First-principles data

strained cells' levels (r2SCAN, without spin-orbit coupling) gives LaP [No. 194] a deformation potential constant E1 for electrons of 4.9 eV. Boltzmann equation in the hybrid HSE06 gives Li3NbO12Ti4 [No. 146] (temperature: 300) a directionally averaged HSE06 κL at room temperature of 1.9 W/(m·K), a smallest principal value of the HSE06 BTE lattice thermal conductivity tensor at room temperature of 1.89 W/(m·K), a lattice thermal conductivity anisotropy ratio κ_max/κ_min at room temperature (BTE, HSE06) of 1.06, a mean relative phonon linewidth at room temperature (BTE, HSE06) of 6.55 % and a κC/(κP + κC) at room temperature (phonon BTE, HSE06) of 54.95 %. r2SCAN predicts that Si4TiV [No. 22] has a mass per unit volume of 4.43 g/cm3, a signed distance to the hull of all other phases (positive above) of 28 meV per atom, a cohesive energy per atom of 5.15 eV/atom and a total DOS at the Fermi energy of 0.31 per eV per atom. r2SCAN predicts that CuNSc2 [No. 123] has a formation energy of -1.15 eV/atom.